Computed values

AsKNa$_{2}$ (#225) by PBEsol → stiffness matrix element C44 17.37 GPa, Poisson's ratio (Voigt–Reuss–Hill average) 0.239, polycrystalline longitudinal elastic wave velocity v$_{l}$ 3.960 km/s, transverse elastic wave velocity in the polycrystal 2.320 km/s, Debye temperature from elastic wave velocities 263.3 K